Computed values

compound, case, method, remark, "E_T,vert(0→+1) − E_V(InAs) [eV]", "structural relaxation energy after vertical charging, q = 0 to q = +1 [eV]", mass-weighted structural difference between the equilibrium geometries in charge states +1 and 0 [amu^½ Å]
"interstitial H near the Al2O3/InAs(001) interface, the InAs being In-terminated", "7.1 Å into the InAs from interface 1, the upper cation-terminated (001) face of InAs against Al2O3, bonded to 1 As at charge +1, bonded to 1 In at charge -1", HSE, one site in one model; one charge is only metastable; this method missed its lab check; includes rebonding, 0.58, 0.76, 9.2